Computed values

Calculations on Au replacing Pt (Au_Pt) (13-fold site) in AlMg5Pt6 (#71) (substituted fraction x = 1/12) with DFT-LDA yield a density of states within about 0.4 eV of the Fermi energy of 0.229 states/eV per atom.
Calculations on neutral Cu in an interstitial position (Cu_i) in As4Ga3In2Sb (#8) (supercell size: 30 atoms) with r²SCAN yield a maximum host-atom displacement of 0.078 angstrom.
With r²SCAN, we obtain for P replacing S (P_S) (3-fold site) in marrite (AgAsPbS3) (substituted fraction x = 1/12) a substitutional energy of 1.64 eV.
Calculations on Cd replacing Na (Cd_Na) in F2HNa (#58) (substituted fraction x = 1/8) with MACE-MPA-0+D3(BJ) (machine-learned potential) yield a substitutional energy of 3.13 eV.